First-principles data

rhombohedral magnesium mercury sulfide (MgHgS2) (R3m) was studied in r2SCAN+rVV10 (remark: without LO-TO splitting), where its ω_max(Γ) equals 365 cm^-1.
tetragonal tin silicide (SnSi3) (P-4m2) was studied in GFN1-xTB (tight binding) (remark: without LO-TO splitting), where its ω_max(Γ) equals 454 cm^-1.